- orthorhombic ZnSiN2 in Pna21: mBJ harmonic average of the effective mass of holes over crystal directions 1.394 mₑ
- ordered Al0.75Ga0.25As in P-43m, cubic: PBE computed energy band gap 1.13 eV; vs expt.: Al0.75Ga0.25As (alloy, F-43m): band gap 2.0 eV (300 K, indirect, Schottky barrier photoresponse)